According to r2SCAN, a neutral Pd vacancy (next to 8 Pd and 4 Sc) in LaScPd6 (space group P4/mmm) (32-atom cell) has a DOS within ~0.4 eV of EF of 0.335 states/eV per atom.
At the PBEsol level, a substitutional Ca impurity at the Nb site (5-fold site) in tetragonal N3Nb4 (1-in-20 replacement) shows a DOS within ~0.4 eV of EF of 0.419 states/eV per atom.
According to rVV10, a neutral Cu-site vacancy in Cu2LaO4S2Sb2 (space group I4/mmm, tetragonal) (44-atom supercell) has a DOS within ~0.4 eV of EF of 0.414 states/eV per atom.
According to rSCAN, AlInO2 (space group I4mm, tetragonal) has a V/N of 15.0 Å³ per atom.
At the r2SCAN level, Sc4SnBi (space group Imma) shows a volumetric mass density of 5.807 g/cc, an average distance from each atom to its closest neighbor of 2.999 angstrom, an a-axis lattice constant of 6.056 angstrom, a b of 6.060 angstrom, a lattice parameter c of 15.82 angstrom and an average distance from Sn to its 9 nearest neighbors of 3.060 angstrom.
At the PBEsol level, Mg2YAs2 (space group P-3m1) shows a c33 of 109.5 GPa, a c44 of 53.98 GPa, an isotropic Poisson ratio (VRH) of 0.262, a longitudinal wave velocity of the polycrystalline aggregate of 5.250 km/s, a transverse wave speed cT in a polycrystalline solid of 2.982 km/s and an elastic-constant Debye temperature TD of 353.2 K.
According to HSE06, AlAuCa(100) (space group P4/nmm, tetragonal) (10.7 Å thick film) has a work function φ of 3.69 eV.
According to r2SCAN+rVV10, C2CeCo(010) (space group Cc, monoclinic) (13.0 Å thick film) (remark: doubtful: it includes the strain energy of another functional's geometry) has an E_surf of 1.72 J/m^2.
According to HSE06, NiSc3Zn2(101) (space group P4/mmm, tetragonal) (12.3 Å thick film) has a DOS within ~0.2 eV of EF of 0.501 states/eV per atom.
At the PBEsol level, P3Y2Zr(100) (space group I4/mmm, tetragonal) (5.8 Å thick film) shows a computed band-gap energy of 0.00 eV.
According to r2SCAN, a substitutional Co impurity at the Cu site in Cu3NbS3Se (space group R3m, rhombohedral) (1-in-12 replacement) has a total magnetization of the cell of 2 μB and a largest local spin magnetic moment μ_spin of 1.856 μB.
According to HISS, HfSeTe(110) (space group F-43m, cubic) (11.0 Å thick film) has a computed Eg (direct) of 0.796 eV.
At the PBEsol+DMFT level, Al4Co8NbTi3 (space group Pm-3m, cubic) shows a highest long-lived on-site d-electron moment in the paramagnetic (PM) phase of 0.406 μB, a max. d-shell μ_inst of 1.702 μB and a quasiparticle mass renormalisation of 1.748.
At the rSCAN level, B2Ba2MgS6(100) (space group C2/m, monoclinic) (5.0 Å thick film) shows an ionisation energy of 4.45 eV.
According to r2SCAN+D3(BJ), a substitutional Sn impurity at the Al site in NiAs-type AlP (space group P63/mmc, hexagonal) (1-in-36 replacement) has a substitution energy of 1.68 eV.
According to r2SCAN, a substitutional As impurity at the Fe site in CsCl-type FeSi (1-in-16 replacement) has a DOS within ~0.4 eV of EF of 0.596 states/eV per atom.